Q: What does r2SCAN+rVV10 give for the etch step (*Ge)2(*GeH)GeBr + HBr(g) → (*Ge)2GeBr2 + *GeH2 (HBr breaking the Ge-Ge dimer bond) on hydrogen-passivated Ge(100)-2×1 surface with one hydrogen atom on each dimer atom (computational cell spanning 1.28 nm² in the surface plane)?
A: The Ge-Br distance at the transition state (a bond that the reaction forms) is 3.41 Å, the Ge-H distance at the transition state (a bond that the reaction forms) is 1.81 Å, the Br-H distance at the transition state (a bond that the reaction breaks) is 2.06 Å, the Ge-Ge distance at the transition state (a bond that the reaction breaks) is 3.11 Å and the lower bound on the transition state's imaginary frequency is 583 cm-1.